{"compound": "amorphous mixed oxide of indium, gallium and zinc in the atomic proportions 1:3:2", "system": "O atom (bonded to 2 In, 1 Ga and 1 Zn at 2.00 to 2.24 Å), defect-free, quenched sample 2", "method": "r2SCAN", "remark": "such values missed their lab check; a learned potential made the glass", "C_Q(¹⁷O) [MHz]": -3.17, "ηQ": 0.57}
{"compound": "indium gallium oxide (amorphous, 1 In per 1 Ga)", "system": "O atom (bonded to 3 Ga; 2.64 Å from the defect) at interstitial H (charge +1; as a hydroxyl; nearest metals Ga at 2.5 Å, Ga at 2.7 Å, In at 2.7 Å, In at 2.7 Å and Ga at 2.8 Å)", "method": "r2SCAN", "remark": "not checked against measurements; a learned potential made the glass; without the cell's charged background, about 0.2 eV higher per unit of positive charge; with the core hole its sign may differ", "initial-state ΔBE(O 1s) vs. the O mean in the defect-free film [eV]": 0.47, "defect-induced initial-state shift in the O 1s binding energy of the same atom [eV]": 0.10}
{"compound": "isolated neutral Zn–Os atom pair", "system": "lowest electronic state found, head-on collision, by centre-of-mass energy", "method": "scalar-relativistic PBE0", "remark": "not checked against measurements", "minimum internuclear distance at a collision energy of 300 eV [Å]": 0.877, "minimum internuclear distance at a collision energy of 1000 eV [Å]": 0.658, "minimum internuclear distance at a collision energy of 3000 eV [Å]": 0.4847}
{"compound": "wurtzite ZnO", "space_group": "P63mc", "system": "interstitial N, charge +1, spin 1, about Cs symmetry, nucleus: O with 4 Zn at 1.91 to 1.99 Å, 3.75 Å from the atom with the most spin, mean of 2 alike", "method": "PBEsol on HSE06 geometries", "isotropic hyperfine parameter a for ¹⁷O [MHz]": -2.50, "A_dip(¹⁷O) (A∥ = A_iso + 2A_dip) [MHz]": -0.90, "¹⁷O quadrupolar coupling constant CQ [MHz]": -1.10, "spin density integrated over the atom's Voronoi cell [electrons]": 0.010}